Computed values

Calculations on S at the Σ11 [1-10] symmetric tilt grain boundary with (113) boundary plane in fcc Cu (solute coverage 1.18 atoms/nm²) with r2SCAN (remark: this method missed its lab check) yield an E_seg at the most stable site (reference: most stable site in bulk Cu, negative = bound) of -0.38 eV.

With rev-vdW-DF2, we obtain for the reaction SiHOH* → SiOH* + H* on Ru/Si-terminated CsCl-type RuSi(110) (remark: not checked against measurements) a reaction energy at infinite separation of the adsorbed species of -0.07 eV.

With r2SCAN, we obtain for polar Pca2₁ HfO2 with cation-site fractions of 3.12% Y and 3.12% Nb (no applied stress, random alloy modelled by one Hf30YNbO64 SQS, single-domain, axis convention: 1 the longest axis, 3 parallel to P on the fluorite-referenced branch) (remark: not checked against measurements) a d33 of -1.6 pm/V, a d31 of -4.2 pm/V, a d32 of -1.7 pm/V, a d15 of -3.4 pm/V, a d24 of 7.0 pm/V and a substrate-clamped piezoelectric response d33,f along c of -3.26 pm/V.

Calculations on the gas-phase dissociative ionization e⁻ + As(O)H → AsH + O⁺ + 2 e⁻ with PBE0-D3(BJ)//ωB97X-D3(BJ) (remark: not checked against measurements) yield a thermochemical threshold at 0 K of 18.24 eV.

Calculations on the reaction SiH2Cl2(g) → SiH2Cl* + Cl* (dissociative adsorption) at two neighbouring top atoms (bare Si and bare Si) on otherwise H-terminated 4H-SiC(0001) (surface cell area 0.98 nm²) with transition-state theory on HSE06-D3(BJ)//r²SCAN+rVV10 (remark: r2SCAN+rVV10 missed its lab check on barriers; a spin crossing wasn't calculated; its electronic state is in doubt) yield a decadic logarithm of the rate per available site in 1/s, from the gas phase over the barrier, at 1 Torr and 1100 °C of 3.2, a decadic logarithm of the rate per available site in 1/s, from the gas phase over the barrier, at 1 Torr and 1350 °C of 3.1, a decadic logarithm of the rate per available site in 1/s, from the gas phase over the barrier, at 1 Torr and 1600 °C of 3.1, a log10 of the surface reaction rate constant in s⁻¹, starting from the adsorbed state, at 1100 °C of 11.8 and a log10 of the surface reaction rate constant in s⁻¹, starting from the adsorbed state, at 1350 °C of 11.8.

With transition-state theory on ωB97M-V//r²SCAN+rVV10 with a CCSD(T) cluster correction, we obtain for the reaction O-Si(nPr)Cl2* + H2O → O-Si(nPr)Cl(OH)* + HCl (co-reactant's ligand exchange; following O-H* + Si(nPr)Cl3 → O-Si(nPr)Cl2* + HCl; the grafted Si is bonded to one O of the surface) on a-SiO2 surface, OH coverage 4.1 nm⁻² (surface cell area 1.45 nm²) (remark: r2SCAN+rVV10 missed its lab check on barriers; a lower path may exist; one patch of a glass that a learned potential made) a decadic logarithm of the rate per available site in 1/s, from the gas phase over the barrier, at 1 Torr and 100 °C of -5.3, a decadic logarithm of the rate per available site in 1/s, from the gas phase over the barrier, at 1 Torr and 200 °C of -3.9, a decadic logarithm of the rate per available site in 1/s, from the gas phase over the barrier, at 1 Torr and 300 °C of -3.0, a decadic logarithm of the rate per available site in 1/s, from the gas phase over the barrier, at 1 Torr and 400 °C of -2.4, a log10 of the surface reaction rate constant in s⁻¹, starting from the adsorbed state, at 100 °C of -0.5 and a log10 of the surface reaction rate constant in s⁻¹, starting from the adsorbed state, at 200 °C of 2.0.

Calculations on an isolated pair of neutral I and Hf atoms (lowest electronic state found, relative to the separate atoms) with scalar-relativistic LDA (remark: not checked against measurements) yield a pair interaction energy at an interatomic distance of 0.4 Å of 8272.7 eV, a pair interaction energy at an interatomic distance of 0.45 Å of 5695.3 eV, a pair interaction energy at an interatomic distance of 0.5 Å of 4049.7 eV, a pair interaction energy at an interatomic distance of 0.6 Å of 2199.5 eV, a pair interaction energy at an interatomic distance of 0.7 Å of 1253.2 eV and a pair interaction energy at an interatomic distance of 0.8 Å of 738.4 eV.

Calculations on Si–O bond cleavage in Si(OH)3-OSiH3 (SiO2 cluster model) by HF with acetic acid in aqueous solution (extra explicit H2O: 3, etchant: 1 mol/L, preassociated, mechanism: associative) with ωB97M-V/SMD//B3LYP-D4 (remark: this method missed its lab check) yield a Gibbs free energy of association of the separated reactants into the reactant complex at 25 °C of 20.2 kJ/mol, a first transition-state free energy referenced to the reactants at infinite separation (silicon–fluorine bond formation, 25 °C) of 46.2 kJ/mol, a relative Gibbs energy of intermediate 1 (adduct, 25 °C, separated reactants = 0) of 37.2 kJ/mol, a Gibbs free energy of TS3 (2 H transfers) relative to the separated reactants at 25 °C of 44.7 kJ/mol, a ΔG(separated reactants → adduct IM3) at 25 °C of 38.2 kJ/mol and a free energy of the product complex with respect to the isolated reactants at 25 °C of 6.2 kJ/mol.